{"compound": "Th₂SnON", "space_group": "I4̄m2, tetragonal", "method": "phonons alone in r²SCAN, at 300 K", "electron λ_mfp (300 K, r2SCAN) [nm]": 6.2}
{"compound": "InSe", "space_group": "R3̄m, rhombohedral", "method": "DD-r²SCANH with spin-orbit coupling", "DD-r2SCANH minimum direct gap minus fundamental gap [eV]": 0.00}